Calculations on Ga5V4O16(PO4)·H2O [P1, #1] with HSEsol yield a calculated E_gap of 5.30 eV.

With r2SCAN0, we obtain for calcium magnesium platinum fluoride (Ca7Mg16PtF48) [Cm, #8] a calculated E_gap of 5.11 eV.

Calculations on Cu3SbTe4 [I-42m, #121] with HSE yield a calculated E_gap of 0.00 eV.

With r2SCANh, we obtain for Be15In2Ge15N32 [P1, #1] a calculated E_gap of 4.31 eV.

Calculations on Pr2TeF4 [R-3m] with HSE (remark: 4f levels left out) yield a calculated E_gap of 3.29 eV.

Calculations on Ac2O2Te [I4/mmm, #139] with HSE yield a calculated E_gap of 2.94 eV.

With HSE, we obtain for barium copper scandium selenide (BaCuScSe3) [Cmcm, #63] a calculated E_gap of 1.49 eV.

Calculations on lithium copper indium fluoride (Li9CuIn4F24) [R-3, #148] with HSE06+D3 yield a calculated E_gap of 3.19 eV.

Calculations on LiBaAl3N4 [P42/m] with DD-RSH-CAM with spin-orbit coupling yield a calculated E_gap of 4.13 eV.

Calculations on potassium palladium selenide (KPdSe) [P2_1/c, #14] with HSE yield a calculated E_gap of 0.76 eV.

With HSE, we obtain for Ca5Al4Ge4V2O24 [C2, #5] (no spin) a calculated E_gap of 4.20 eV.

Calculations on zinc chromium oxide (ZnCrO4) [I-4, #82] with HSE yield a calculated E_gap of 3.67 eV.